Computed values

Formula & Space group & System & Functional & Mean atomic volume [Å³/atom] \\
\hline
rhombohedral LiLaAg₂ & R3̄m, no. 166 & - & LDA & 21.5 \\
tetragonal RbKHgTe & I4̄m2, no. 119 & - & PET-OMAD-S+D3(BJ) (machine-learned potential) & 33.2 \\
In3Ga2AlP2As4 & P1 & - & PBEsol+D3(BJ) & 23.8 \\
rhombohedral ordered Cd₀.₈Zn₀.₂S₀.₂Te₀.₈ & R3m, no. 160 & (112̄0) biaxial strain, ε = -1% & PET-MAD-S 1.6 (machine-learned potential) & 31.4 \\